Relaxed structures from a DFT study of C on Si's site at the threading edge (a-type) dislocation in SiC (P63mc)

They can include metastable forms and reference structures, such as a clean host or a free molecule. Learned potentials proposed many of the starting structures, and made any amorphous part.

The defect in the dipole's cell (C241Si239, charge -1, net moment 1 μB), relaxed in r2SCAN:
480
Lattice="13.9724 -16.1839 0.0157 16.7774 16.1839 -0.0009 0 0 10.0766" pbc="T T T"
Si 7.481 -5.985 0.008
Si 3.007 -3.278 0.008
Si 8.899 -3.333 0.011
Si 11.849 -3.199 0.009
Si 24.568 -3.031 0.013
Si 9.946 -0.521 0.007
Si 26.511 -0.4 0.017
Si 4.054 2.113 0.011
Si 7.653 2.105 0.022
Si 24.184 5.037 0.011
Si 21.19 5.17 0.018
Si 19.655 7.707 0.005
Si 22.726 7.667 0.007
Si 21.2 10.233 0.004
Si 18.173 10.332 0.003
Si 16.811 13.04 0.003
Si 13.745 13.081 0
Si 4.803 -0.777 0.079
Si 7.107 -0.802 0.112
Si 19.179 -0.259 0.082
C 22.575 2.425 1.849
C 19.766 2.498 1.85
C 14.853 -13.965 1.9
C 10.431 -11.254 1.891
C 13.5 -11.274 1.898
C 16.634 -11.306 1.907
C 8.99 -8.61 1.887
C 12.035 -8.607 1.894
C 15.117 -8.585 1.9
C 18.236 -8.549 1.905
C 21.332 -8.518 1.908
C 7.478 -6.021 1.88
C 10.496 -5.969 1.89
C 13.524 -5.905 1.896
C 16.612 -5.838 1.899
C 19.76 -5.691 1.91
C 22.887 -5.708 1.906
C 5.953 -3.482 1.852
C 8.899 -3.366 1.887
C 3.021 -3.275 1.89
C 11.842 -3.226 1.897
C 14.873 -3.167 1.898
C 24.619 -3.061 1.91
C 17.998 -3.046 1.904
C 21.367 -2.824 1.896
C 7.282 -0.759 1.94
C 4.671 -0.689 1.928
C 1.838 -0.497 1.877
C 10.021 -0.543 1.886
C 12.95 -0.455 1.889
C 15.938 -0.398 1.89
C 26.561 -0.412 1.907
C 29.603 -0.446 1.9
C 23.529 -0.301 1.857
C 18.873 -0.15 1.896
C 4.115 2.097 1.897
C 7.511 2.064 1.905
C 10.776 2.221 1.892
C 13.876 2.3 1.881
C 25.513 2.309 1.883
C 28.526 2.251 1.894
C 16.846 2.395 1.858
C 5.823 4.827 1.893
C 8.978 4.9 1.9
C 12.102 4.984 1.89
C 15.159 5.036 1.88
C 24.181 4.999 1.889
C 18.173 5.074 1.875
C 21.187 5.099 1.887
C 22.72 7.628 1.882
C 10.465 7.694 1.892
C 13.563 7.703 1.887
C 16.618 7.702 1.883
C 19.655 7.671 1.881
C 21.199 10.202 1.878
C 18.179 10.317 1.885
C 12.054 10.399 1.888
C 15.141 10.372 1.887
C 16.82 13.025 1.889
C 13.768 13.062 1.891
Si 13.217 -14.861 2.528
Si 11.923 -12.163 2.526
Si 15.023 -12.181 2.524
Si 10.498 -9.498 2.526
Si 13.566 -9.493 2.526
Si 16.674 -9.483 2.525
Si 19.792 -9.491 2.524
Si 8.994 -6.874 2.526
Si 5.944 -6.839 2.525
Si 12.026 -6.84 2.526
Si 15.093 -6.78 2.525
Si 18.216 -6.687 2.525
Si 21.322 -6.642 2.527
Si 4.446 -4.264 2.518
Si 7.45 -4.305 2.518
Si 10.414 -4.216 2.524
Si 13.405 -4.118 2.525
Si 16.503 -4.025 2.525
Si 26.131 -3.994 2.535
Si 19.719 -3.778 2.534
Si 22.941 -3.849 2.532
Si 5.969 -1.782 2.512
Si 8.718 -1.618 2.523
Si 3.188 -1.512 2.535
Si 11.559 -1.437 2.521
Si 14.538 -1.375 2.516
Si 24.922 -1.28 2.532
Si 28.014 -1.346 2.535
Si 17.625 -1.249 2.514
Si 21.791 -0.908 2.542
Si 5.727 0.965 2.47
Si 9.29 1.185 2.505
Si 2.377 1.253 2.506
Si 12.439 1.322 2.512
Si 15.472 1.383 2.507
Si 23.951 1.446 2.507
Si 26.935 1.355 2.53
Si 18.385 1.513 2.484
Si 4.216 3.919 2.5
Si 7.424 3.904 2.499
Si 10.594 4.027 2.509
Si 13.683 4.09 2.511
Si 16.7 4.146 2.506
Si 22.644 4.145 2.525
Si 25.651 4.066 2.523
Si 19.698 4.21 2.514
Si 8.927 6.742 2.513
Si 24.223 6.734 2.526
Si 12.032 6.79 2.515
Si 15.101 6.806 2.516
Si 18.137 6.811 2.518
Si 21.182 6.811 2.527
Si 19.665 9.394 2.523
Si 10.469 9.526 2.515
Si 13.583 9.489 2.517
Si 16.641 9.458 2.52
Si 15.256 12.144 2.52
Si 18.267 12.067 2.523
Si 17.067 14.801 2.518
Si 21.13 1.435 2.55
C 5.953 -1.87 4.33
C 13.261 -14.866 4.428
C 11.943 -12.17 4.422
C 15.039 -12.185 4.424
C 10.505 -9.507 4.417
C 13.573 -9.499 4.422
C 16.679 -9.487 4.428
C 19.793 -9.507 4.433
C 8.995 -6.888 4.41
C 12.025 -6.852 4.417
C 5.941 -6.847 4.406
C 15.089 -6.787 4.426
C 18.215 -6.699 4.433
C 21.323 -6.661 4.435
C 4.44 -4.291 4.391
C 7.451 -4.335 4.395
C 10.411 -4.244 4.408
C 13.385 -4.133 4.42
C 16.486 -4.032 4.43
C 26.15 -3.994 4.438
C 22.963 -3.898 4.445
C 19.722 -3.799 4.441
C 8.749 -1.697 4.404
C 3.23 -1.534 4.41
C 11.525 -1.465 4.417
C 14.505 -1.395 4.415
C 28.051 -1.353 4.431
C 17.589 -1.274 4.412
C 21.921 -1.19 4.382
C 5.662 1.051 4.416
C 9.261 1.181 4.423
C 2.412 1.257 4.418
C 12.383 1.31 4.418
C 26.975 1.349 4.424
C 15.408 1.372 4.412
C 23.979 1.431 4.4
C 21.095 1.549 4.399
C 18.303 1.577 4.39
C 4.218 3.927 4.411
C 7.414 3.877 4.414
C 10.578 4.014 4.414
C 13.66 4.076 4.412
C 22.651 4.141 4.423
C 25.665 4.055 4.416
C 16.672 4.15 4.405
C 19.671 4.244 4.395
C 8.921 6.725 4.417
C 24.226 6.727 4.413
C 12.026 6.778 4.415
C 15.091 6.803 4.411
C 18.124 6.816 4.404
C 21.179 6.811 4.405
C 19.662 9.386 4.402
C 10.475 9.507 4.42
C 13.587 9.486 4.416
C 16.644 9.456 4.409
C 15.278 12.138 4.413
C 18.283 12.059 4.403
C 17.112 14.786 4.415
C 24.941 -1.273 4.45
Si 14.877 -13.972 5.048
Si 10.437 -11.268 5.046
Si 13.51 -11.282 5.044
Si 16.638 -11.31 5.04
Si 8.989 -8.624 5.046
Si 12.037 -8.618 5.045
Si 15.117 -8.589 5.044
Si 18.236 -8.558 5.044
Si 21.332 -8.529 5.045
Si 7.475 -6.042 5.045
Si 10.491 -5.988 5.045
Si 13.516 -5.913 5.044
Si 16.607 -5.838 5.045
Si 19.758 -5.705 5.042
Si 22.899 -5.731 5.048
Si 5.95 -3.528 5.048
Si 8.891 -3.424 5.05
Si 3.044 -3.29 5.037
Si 11.818 -3.243 5.043
Si 14.849 -3.169 5.042
Si 17.988 -3.034 5.046
Si 4.787 -0.707 5.003
Si 12.907 -0.47 5.045
Si 15.916 -0.393 5.038
Si 18.878 -0.073 4.993
Si 7.504 2.022 5.038
Si 4.111 2.111 5.022
Si 10.754 2.212 5.037
Si 28.548 2.239 5.049
Si 13.845 2.282 5.039
Si 25.514 2.288 5.046
Si 16.805 2.392 5.046
Si 19.729 2.512 5.036
Si 5.822 4.815 5.029
Si 8.97 4.877 5.026
Si 12.093 4.969 5.032
Si 15.146 5.026 5.035
Si 24.182 4.98 5.044
Si 18.156 5.075 5.036
Si 21.178 5.079 5.032
Si 22.715 7.615 5.044
Si 10.467 7.679 5.031
Si 13.562 7.698 5.035
Si 16.615 7.699 5.037
Si 19.652 7.66 5.039
Si 21.195 10.186 5.042
Si 18.187 10.31 5.038
Si 12.061 10.401 5.037
Si 15.15 10.369 5.038
Si 16.848 13.017 5.038
Si 13.793 13.063 5.038
Si 24.631 -3.041 5.053
Si 21.403 -2.885 5.058
Si 7.262 -1.019 5.097
Si 9.961 -0.561 5.064
Si 1.91 -0.507 5.058
Si 29.649 -0.454 5.056
Si 26.581 -0.415 5.051
Si 23.453 -0.276 5.074
Si 22.562 2.373 5.071
C 14.866 -13.966 6.942
C 10.435 -11.251 6.931
C 13.502 -11.27 6.935
C 16.629 -11.302 6.936
C 8.993 -8.601 6.926
C 12.036 -8.599 6.932
C 15.115 -8.582 6.937
C 18.235 -8.564 6.943
C 21.334 -8.53 6.945
C 7.481 -6.008 6.919
C 10.488 -5.955 6.927
C 13.518 -5.896 6.934
C 16.612 -5.838 6.942
C 19.75 -5.721 6.943
C 22.877 -5.708 6.949
C 5.951 -3.504 6.91
C 8.867 -3.352 6.917
C 3.038 -3.285 6.907
C 11.813 -3.219 6.928
C 14.861 -3.158 6.934
C 18.002 -3.054 6.943
C 24.569 -2.995 6.95
C 5.128 -0.786 6.877
C 6.77 -0.809 6.891
C 2.031 -0.511 6.94
C 9.809 -0.546 6.941
C 12.884 -0.463 6.931
C 15.952 -0.405 6.923
C 26.557 -0.407 6.938
C 29.665 -0.45 6.943
C 19.077 -0.292 6.857
C 4.109 2.116 6.926
C 7.588 2.095 6.935
C 10.8 2.234 6.933
C 28.54 2.248 6.938
C 13.884 2.296 6.929
C 25.518 2.306 6.93
C 16.881 2.361 6.926
C 19.782 2.532 6.905
C 5.832 4.807 6.931
C 8.996 4.911 6.922
C 12.112 4.992 6.925
C 15.169 5.032 6.923
C 24.181 5.007 6.923
C 18.175 5.091 6.915
C 21.194 5.141 6.901
C 10.469 7.699 6.928
C 13.565 7.714 6.926
C 16.619 7.715 6.921
C 19.653 7.69 6.915
C 22.722 7.653 6.92
C 21.195 10.212 6.916
C 18.183 10.328 6.918
C 12.043 10.425 6.931
C 15.144 10.386 6.926
C 16.844 13.031 6.922
C 13.77 13.077 6.928
C 21.298 -2.85 6.96
C 23.346 -0.15 7.002
C 22.596 2.363 6.982
Si 4.576 -2.497 7.548
Si 19.522 -2.052 7.548
Si 20.332 0.874 7.532
Si 16.523 -13.107 7.569
Si 13.354 -13.049 7.568
Si 11.985 -10.371 7.566
Si 15.081 -10.386 7.565
Si 18.229 -10.42 7.566
Si 8.945 -10.343 7.567
Si 7.483 -7.725 7.566
Si 10.512 -7.715 7.566
Si 13.563 -7.688 7.564
Si 16.66 -7.659 7.564
Si 19.776 -7.59 7.565
Si 22.877 -7.563 7.569
Si 5.954 -5.19 7.566
Si 8.958 -5.101 7.569
Si 11.963 -5.006 7.564
Si 15.021 -4.957 7.564
Si 18.132 -4.867 7.564
Si 24.473 -4.818 7.57
Si 21.307 -4.743 7.57
Si 7.339 -2.548 7.571
Si 10.245 -2.33 7.565
Si 13.258 -2.254 7.561
Si 16.337 -2.19 7.561
Si 26.24 -2.172 7.571
Si 23.019 -1.997 7.58
Si 3.754 0.341 7.567
Si 8.089 0.339 7.586
Si 0.554 0.446 7.561
Si 11.242 0.456 7.568
Si 14.319 0.517 7.563
Si 28.188 0.482 7.572
Si 17.367 0.6 7.553
Si 25.099 0.562 7.571
C 22.295 0.909 7.574
Si 5.842 2.935 7.569
Si 9.13 3.1 7.556
Si 12.288 3.197 7.558
Si 27.067 3.17 7.567
Si 15.336 3.254 7.562
Si 24.1 3.265 7.575
Si 18.288 3.353 7.561
Si 21.208 3.447 7.564
Si 7.391 5.79 7.552
Si 10.524 5.875 7.552
Si 13.62 5.923 7.555
Si 22.712 5.936 7.566
Si 16.657 5.957 7.557
Si 19.67 5.969 7.561
Si 21.189 8.497 7.562
Si 12.018 8.617 7.555
Si 15.102 8.611 7.557
Si 18.148 8.58 7.558
Si 19.727 11.151 7.558
Si 13.631 11.297 7.556
Si 16.704 11.259 7.557
Si 18.42 13.899 7.557
Si 15.374 13.961 7.556
C 22.098 0.869 9.246
C 7.488 -7.704 9.446
C 5.959 -5.156 9.437
C 4.52 -2.482 9.43
C 7.396 -2.505 9.438
C 3.568 0.37 9.436
C 8.282 0.378 9.443
C 11.343 0.479 9.449
C 17.466 0.605 9.434
C 20.469 0.854 9.404
C 15.371 3.273 9.441
C 24.106 3.319 9.441
C 18.317 3.371 9.426
C 21.207 3.516 9.423
C 13.632 5.933 9.449
C 16.667 5.968 9.443
C 19.671 5.999 9.44
C 22.72 5.963 9.443
C 21.195 8.515 9.443
C 15.102 8.618 9.45
C 18.144 8.593 9.446
C 19.715 11.16 9.448
C 18.374 13.911 9.448
C 14.438 -15.725 9.461
C 16.496 -13.097 9.472
C 13.324 -13.037 9.463
C 11.976 -10.361 9.458
C 15.073 -10.378 9.466
C 18.23 -10.421 9.473
C 8.948 -10.318 9.45
C 10.517 -7.7 9.454
C 13.565 -7.678 9.461
C 16.663 -7.656 9.466
C 19.775 -7.583 9.473
C 22.877 -7.562 9.473
C 8.975 -5.081 9.452
C 11.978 -4.988 9.459
C 15.036 -4.947 9.462
C 18.142 -4.863 9.467
C 24.475 -4.838 9.47
C 21.31 -4.748 9.476
C 10.293 -2.305 9.455
C 13.303 -2.237 9.459
C 16.379 -2.18 9.463
C 26.211 -2.179 9.472
C 19.567 -2.054 9.477
C 23.022 -2.07 9.475
C 14.394 0.533 9.452
C 28.134 0.49 9.464
C 25.06 0.56 9.458
C 5.846 2.894 9.466
C 9.16 3.117 9.464
C 12.323 3.215 9.454
C 27.043 3.184 9.452
C 7.391 5.791 9.459
C 10.533 5.886 9.457
C 12.02 8.617 9.453
C 13.62 11.298 9.453
C 16.69 11.269 9.451
C 15.335 13.968 9.452
Si 14.819 -13.96 10.087
Si 13.485 -11.263 10.085
Si 16.615 -11.296 10.086
Si 10.418 -11.242 10.084
Si 8.992 -8.583 10.084
Si 12.033 -8.591 10.083
Si 15.112 -8.574 10.083
Si 18.235 -8.556 10.083
Si 21.333 -8.52 10.086
Si 10.499 -5.943 10.084
Si 13.53 -5.883 10.082
Si 16.622 -5.826 10.08
Si 19.752 -5.715 10.087
Si 22.877 -5.707 10.084
Si 5.951 -3.44 10.066
Si 14.896 -3.14 10.083
Si 18.034 -3.036 10.084
Si 21.309 -2.87 10.085
Si 1.905 -0.499 10.07
Si 12.965 -0.443 10.081
Si 16.034 -0.382 10.083
Si 29.599 -0.441 10.09
Si 23.383 -0.274 10.05
Si 10.855 2.248 10.078
Si 13.942 2.309 10.072
Si 25.473 2.314 10.084
Si 28.495 2.255 10.085
Si 16.945 2.369 10.062
Si 19.84 2.527 10.067
Si 22.576 2.513 10.053
Si 5.833 4.808 10.069
Si 9.012 4.925 10.076
Si 12.133 5.003 10.073
Si 15.192 5.041 10.072
Si 18.197 5.095 10.076
Si 10.475 7.706 10.071
Si 13.572 7.718 10.073
Si 16.625 7.717 10.076
Si 12.043 10.419 10.071
Si 15.136 10.39 10.076

The defect in the dipole's cell (C241Si239, charge -1, net moment 1 μB), relaxed in r2SCAN:
480
Lattice="13.9724 -16.1839 0.0157 16.7774 16.1839 -0.0009 0 0 10.0766" pbc="T T T"
Si 7.488 -5.957 0.008
Si 10.508 -5.93 0.008
Si 3.005 -3.259 0.009
Si 8.911 -3.325 0.017
Si 11.864 -3.2 0.009
Si 9.975 -0.529 0.011
Si 16.076 -0.411 0.014
Si 26.45 -0.408 0.015
Si 23.275 -0.29 0.048
Si 4.028 2.104 0.001
Si 7.675 2.077 0.031
Si 19.87 2.572 0.012
Si 22.545 2.562 0.013
Si 9.029 4.891 0.001
Si 21.2 10.264 0.005
Si 4.814 -0.767 0.073
Si 7.132 -0.806 0.119
Si 19.225 -0.289 0.057
C 14.8 -13.967 1.896
C 13.475 -11.279 1.897
C 16.611 -11.319 1.905
C 10.409 -11.247 1.89
C 9.002 -8.571 1.883
C 12.034 -8.605 1.893
C 15.11 -8.598 1.899
C 18.231 -8.588 1.905
C 21.336 -8.559 1.907
C 7.487 -5.988 1.88
C 10.513 -5.955 1.889
C 13.536 -5.909 1.896
C 16.62 -5.864 1.899
C 19.75 -5.762 1.907
C 22.871 -5.74 1.908
C 5.958 -3.449 1.864
C 8.925 -3.362 1.889
C 3.012 -3.252 1.89
C 11.872 -3.226 1.896
C 14.906 -3.177 1.896
C 18.028 -3.092 1.897
C 24.554 -3.063 1.898
C 21.29 -2.912 1.912
C 7.329 -0.77 1.931
C 4.676 -0.673 1.921
C 10.076 -0.552 1.887
C 1.812 -0.492 1.876
C 13.036 -0.469 1.892
C 16.09 -0.418 1.904
C 26.438 -0.411 1.906
C 29.54 -0.445 1.899
C 19.259 -0.277 1.941
C 23.234 -0.288 1.937
C 4.062 2.107 1.883
C 7.527 2.053 1.907
C 10.838 2.208 1.886
C 28.457 2.249 1.892
C 13.972 2.281 1.887
C 17.011 2.346 1.88
C 25.404 2.314 1.883
C 19.925 2.576 1.911
C 22.474 2.555 1.911
C 5.821 4.797 1.893
C 8.999 4.872 1.901
C 12.138 4.965 1.892
C 15.205 5.015 1.886
C 18.179 5.116 1.867
C 24.202 5.069 1.868
C 21.188 5.18 1.872
C 10.472 7.671 1.893
C 13.574 7.694 1.888
C 16.615 7.724 1.881
C 19.648 7.717 1.878
C 22.727 7.679 1.878
C 21.197 10.239 1.878
C 18.167 10.346 1.883
C 12.038 10.394 1.887
C 15.125 10.384 1.884
C 16.795 13.038 1.886
C 13.726 13.068 1.884
Si 13.159 -14.86 2.526
Si 11.895 -12.162 2.524
Si 14.996 -12.188 2.523
Si 10.492 -9.483 2.525
Si 13.556 -9.498 2.526
Si 16.662 -9.506 2.525
Si 19.791 -9.533 2.525
Si 5.949 -6.789 2.524
Si 9.004 -6.836 2.526
Si 12.03 -6.835 2.526
Si 15.092 -6.796 2.525
Si 18.208 -6.742 2.526
Si 21.318 -6.697 2.528
Si 7.461 -4.269 2.524
Si 4.45 -4.223 2.523
Si 10.434 -4.204 2.529
Si 13.423 -4.12 2.525
Si 16.513 -4.053 2.525
Si 26.094 -3.991 2.529
Si 19.695 -3.897 2.532
Si 22.899 -3.885 2.533
Si 5.996 -1.74 2.534
Si 8.756 -1.617 2.539
Si 3.185 -1.49 2.536
Si 11.615 -1.439 2.523
Si 14.632 -1.386 2.523
Si 17.784 -1.301 2.528
Si 24.751 -1.281 2.532
Si 27.932 -1.34 2.529
Si 5.622 0.994 2.486
Si 9.347 1.169 2.509
Si 2.327 1.259 2.506
Si 12.516 1.307 2.515
Si 15.591 1.364 2.518
Si 26.848 1.361 2.523
Si 18.612 1.467 2.529
Si 23.807 1.461 2.533
Si 4.195 3.911 2.501
Si 7.435 3.871 2.51
Si 10.626 4.006 2.51
Si 13.727 4.072 2.515
Si 16.76 4.126 2.516
Si 25.624 4.083 2.52
Si 19.701 4.32 2.523
Si 22.671 4.302 2.526
Si 8.937 6.705 2.515
Si 12.047 6.772 2.516
Si 15.118 6.799 2.518
Si 24.239 6.8 2.521
Si 18.135 6.854 2.518
Si 21.183 6.887 2.519
Si 19.661 9.441 2.522
Si 10.462 9.502 2.515
Si 13.577 9.487 2.516
Si 16.633 9.482 2.519
Si 18.256 12.096 2.522
Si 15.231 12.158 2.516
Si 17.03 14.812 2.515
Si 21.306 -1.048 2.584
C 21.198 2.248 2.627
C 21.197 2.047 3.997
C 13.208 -14.865 4.423
C 11.921 -12.169 4.42
C 15.013 -12.188 4.423
C 10.5 -9.494 4.417
C 13.564 -9.504 4.421
C 16.666 -9.504 4.427
C 19.794 -9.544 4.433
C 5.945 -6.8 4.403
C 9.006 -6.847 4.408
C 12.03 -6.849 4.417
C 15.088 -6.804 4.425
C 18.209 -6.746 4.433
C 21.318 -6.703 4.435
C 7.46 -4.3 4.396
C 4.451 -4.242 4.394
C 10.43 -4.231 4.411
C 13.405 -4.139 4.42
C 16.496 -4.064 4.429
C 26.112 -3.998 4.432
C 19.695 -3.889 4.443
C 22.903 -3.884 4.444
C 6.001 -1.796 4.351
C 8.784 -1.695 4.411
C 3.223 -1.512 4.41
C 11.583 -1.47 4.416
C 14.579 -1.41 4.418
C 27.984 -1.352 4.423
C 17.708 -1.323 4.416
C 24.816 -1.294 4.419
C 5.498 1.074 4.402
C 9.381 1.188 4.406
C 2.346 1.268 4.414
C 12.471 1.297 4.417
C 15.51 1.347 4.413
C 26.924 1.35 4.416
C 18.467 1.443 4.41
C 23.939 1.432 4.409
C 7.423 3.819 4.418
C 4.191 3.928 4.41
C 10.615 4.002 4.413
C 13.7 4.061 4.415
C 16.731 4.11 4.415
C 25.649 4.071 4.417
C 19.67 4.324 4.395
C 22.698 4.307 4.397
C 8.928 6.69 4.417
C 12.039 6.766 4.416
C 15.11 6.788 4.413
C 24.246 6.801 4.406
C 18.124 6.852 4.404
C 21.179 6.876 4.397
C 19.661 9.432 4.4
C 10.461 9.496 4.42
C 13.582 9.48 4.414
C 16.636 9.476 4.407
C 15.253 12.149 4.409
C 18.272 12.085 4.402
C 17.076 14.797 4.41
C 21.343 -1.044 4.475
Si 14.831 -13.973 5.044
Si 10.43 -11.254 5.045
Si 13.494 -11.285 5.043
Si 16.622 -11.321 5.038
Si 9.006 -8.572 5.045
Si 12.037 -8.611 5.045
Si 15.112 -8.603 5.043
Si 18.234 -8.6 5.043
Si 21.334 -8.575 5.045
Si 7.482 -5.997 5.045
Si 10.504 -5.964 5.046
Si 13.523 -5.919 5.044
Si 16.61 -5.872 5.045
Si 19.748 -5.769 5.045
Si 22.874 -5.749 5.047
Si 5.97 -3.458 5.047
Si 3.042 -3.26 5.036
Si 11.84 -3.241 5.043
Si 14.871 -3.19 5.043
Si 18.001 -3.099 5.049
Si 4.791 -0.676 5.006
Si 12.961 -0.481 5.046
Si 16 -0.424 5.04
Si 26.513 -0.413 5.041
Si 19.104 -0.253 5.044
Si 23.339 -0.284 5.03
Si 7.541 1.872 5.033
Si 4.049 2.117 5.016
Si 10.822 2.202 5.029
Si 28.509 2.241 5.045
Si 13.919 2.265 5.039
Si 19.765 2.578 4.971
Si 22.633 2.557 4.971
Si 5.828 4.766 5.026
Si 8.977 4.827 5.023
Si 12.118 4.955 5.033
Si 15.182 5.002 5.038
Si 18.158 5.118 5.046
Si 21.186 5.16 5.032
Si 10.465 7.654 5.031
Si 13.569 7.685 5.035
Si 16.612 7.721 5.038
Si 19.649 7.711 5.037
Si 22.723 7.671 5.04
Si 21.2 10.237 5.041
Si 18.179 10.341 5.036
Si 12.047 10.386 5.033
Si 15.137 10.379 5.035
Si 16.829 13.032 5.035
Si 13.76 13.062 5.033
Si 8.906 -3.393 5.052
Si 24.58 -3.068 5.05
Si 21.299 -2.907 5.056
Si 7.326 -0.855 5.09
Si 10.005 -0.568 5.054
Si 1.891 -0.496 5.053
Si 29.608 -0.45 5.05
Si 16.918 2.328 5.052
Si 25.489 2.298 5.052
Si 24.219 5.075 5.05
C 19.789 2.573 6.846
C 22.619 2.564 6.844
C 14.832 -13.97 6.939
C 13.487 -11.275 6.934
C 16.614 -11.316 6.934
C 10.426 -11.244 6.931
C 9.006 -8.563 6.925
C 12.035 -8.596 6.931
C 15.111 -8.597 6.936
C 18.234 -8.599 6.943
C 21.337 -8.569 6.945
C 7.486 -5.982 6.919
C 10.498 -5.939 6.928
C 13.525 -5.904 6.934
C 16.616 -5.868 6.942
C 19.749 -5.768 6.946
C 22.869 -5.743 6.948
C 5.95 -3.488 6.909
C 3.03 -3.269 6.907
C 8.873 -3.34 6.921
C 11.829 -3.22 6.928
C 14.877 -3.18 6.935
C 18.014 -3.096 6.947
C 24.564 -3.065 6.949
C 5.117 -0.783 6.889
C 6.77 -0.827 6.934
C 9.835 -0.552 6.94
C 2.007 -0.507 6.937
C 12.915 -0.477 6.933
C 29.64 -0.451 6.939
C 15.965 -0.434 6.929
C 26.551 -0.422 6.932
C 18.989 -0.342 6.91
C 23.497 -0.339 6.905
C 4.079 2.112 6.925
C 7.607 2.065 6.937
C 10.843 2.219 6.929
C 28.507 2.245 6.935
C 13.933 2.277 6.931
C 16.929 2.332 6.937
C 25.491 2.303 6.936
C 5.833 4.775 6.929
C 9.011 4.88 6.921
C 12.137 4.974 6.926
C 15.195 5.017 6.927
C 18.176 5.116 6.923
C 24.208 5.076 6.926
C 21.188 5.199 6.897
C 10.474 7.672 6.927
C 13.575 7.699 6.926
C 16.618 7.728 6.921
C 19.647 7.727 6.912
C 22.725 7.693 6.915
C 21.193 10.24 6.914
C 18.174 10.349 6.916
C 12.042 10.395 6.928
C 15.136 10.389 6.923
C 16.827 13.039 6.919
C 13.751 13.067 6.923
C 21.285 -2.888 6.961
Si 4.576 -2.482 7.549
Si 20.128 0.895 7.548
Si 22.329 0.879 7.544
Si 9.147 3.065 7.549
Si 21.205 3.501 7.529
Si 7.397 5.746 7.55
Si 13.329 -13.053 7.567
Si 16.501 -13.119 7.567
Si 18.228 -10.455 7.564
Si 11.98 -10.367 7.565
Si 15.072 -10.399 7.564
Si 8.964 -10.295 7.568
Si 7.492 -7.691 7.564
Si 10.523 -7.691 7.566
Si 13.566 -7.694 7.564
Si 16.662 -7.689 7.564
Si 19.777 -7.638 7.565
Si 5.956 -5.162 7.565
Si 8.966 -5.078 7.569
Si 11.973 -5.001 7.564
Si 15.029 -4.978 7.563
Si 18.136 -4.91 7.564
Si 24.472 -4.869 7.566
Si 21.3 -4.79 7.569
Si 7.335 -2.527 7.574
Si 10.254 -2.327 7.564
Si 13.275 -2.266 7.561
Si 16.351 -2.221 7.561
Si 26.221 -2.196 7.565
Si 19.52 -2.09 7.569
Si 23.033 -2.086 7.571
Si 3.743 0.336 7.564
Si 8.087 0.318 7.594
Si 0.532 0.443 7.557
Si 11.266 0.44 7.565
Si 14.346 0.493 7.564
Si 25.114 0.533 7.566
Si 28.169 0.476 7.567
Si 17.365 0.553 7.57
Si 5.846 2.901 7.558
Si 12.323 3.177 7.557
Si 15.375 3.235 7.565
Si 27.047 3.176 7.569
Si 24.11 3.34 7.551
Si 18.301 3.375 7.55
Si 10.535 5.843 7.551
Si 13.638 5.907 7.556
Si 16.658 5.974 7.561
Si 19.666 6.013 7.558
Si 22.718 5.983 7.561
Si 21.189 8.533 7.559
Si 8.903 8.581 7.551
Si 12.022 8.59 7.553
Si 15.099 8.615 7.556
Si 18.141 8.608 7.557
Si 19.723 11.175 7.557
Si 13.62 11.286 7.553
Si 16.693 11.272 7.555
Si 18.41 13.908 7.554
Si 15.356 13.961 7.551
C 8.951 -10.292 9.446
C 7.494 -7.679 9.444
C 5.961 -5.137 9.44
C 4.521 -2.473 9.434
C 7.408 -2.509 9.444
C 3.55 0.364 9.436
C 11.385 0.462 9.45
C 20.426 0.902 9.427
C 22.039 0.89 9.425
C 24.072 3.342 9.435
C 18.348 3.382 9.434
C 21.209 3.555 9.391
C 16.675 5.981 9.443
C 19.67 6.032 9.434
C 22.722 6.001 9.435
C 21.194 8.543 9.442
C 15.099 8.623 9.448
C 18.138 8.615 9.444
C 19.708 11.178 9.447
C 13.603 11.295 9.449
C 16.676 11.28 9.448
C 18.359 13.917 9.447
C 15.308 13.968 9.447
C 14.405 -15.73 9.459
C 16.463 -13.108 9.468
C 13.286 -13.043 9.462
C 18.225 -10.453 9.472
C 11.964 -10.36 9.457
C 15.058 -10.391 9.465
C 10.526 -7.687 9.453
C 13.567 -7.685 9.461
C 16.665 -7.682 9.466
C 19.776 -7.627 9.472
C 8.987 -5.071 9.452
C 11.993 -4.988 9.458
C 15.049 -4.965 9.462
C 18.15 -4.898 9.466
C 24.459 -4.861 9.468
C 21.301 -4.791 9.477
C 10.313 -2.309 9.455
C 13.33 -2.25 9.458
C 16.404 -2.206 9.463
C 26.175 -2.188 9.465
C 19.579 -2.085 9.478
C 22.981 -2.084 9.477
C 8.318 0.364 9.451
C 14.445 0.51 9.458
C 24.981 0.547 9.468
C 28.084 0.484 9.462
C 17.512 0.573 9.467
C 5.842 2.868 9.461
C 9.19 3.092 9.462
C 12.371 3.196 9.455
C 27.003 3.187 9.455
C 15.426 3.254 9.453
C 7.399 5.754 9.459
C 10.552 5.859 9.458
C 13.657 5.92 9.453
C 8.906 8.589 9.458
C 12.023 8.6 9.453
Si 14.785 -13.966 10.084
Si 13.466 -11.269 10.084
Si 16.598 -11.315 10.085
Si 10.405 -11.233 10.083
Si 8.998 -8.554 10.082
Si 12.031 -8.588 10.083
Si 15.107 -8.59 10.082
Si 18.232 -8.597 10.083
Si 21.337 -8.565 10.085
Si 13.535 -5.891 10.082
Si 16.625 -5.856 10.081
Si 19.748 -5.77 10.084
Si 22.871 -5.746 10.085
Si 5.958 -3.42 10.077
Si 14.911 -3.16 10.081
Si 18.043 -3.076 10.078
Si 24.538 -3.05 10.08
Si 21.287 -2.926 10.084
Si 1.888 -0.494 10.068
Si 13.003 -0.458 10.082
Si 29.561 -0.441 10.087
Si 10.895 2.229 10.075
Si 13.993 2.29 10.078
Si 17.003 2.349 10.078
Si 25.425 2.316 10.081
Si 28.454 2.253 10.084
Si 5.833 4.769 10.069
Si 12.16 4.982 10.075
Si 15.219 5.03 10.077
Si 18.205 5.121 10.069
Si 24.185 5.077 10.072
Si 21.192 5.216 10.076
Si 10.482 7.678 10.072
Si 13.581 7.707 10.073
Si 16.625 7.734 10.075
Si 19.653 7.743 10.079
Si 22.73 7.707 10.08
Si 12.035 10.404 10.07
Si 15.127 10.397 10.073
Si 18.167 10.356 10.078
Si 13.72 13.079 10.07
Si 16.796 13.051 10.075
